Computed values

[PET-MAD-S 1.6 (machine-learned potential)] NbMoCN [P3m1], +2.4% biaxial strain in the (0001) plane: cell volume per atom = 11.2 A^3/atom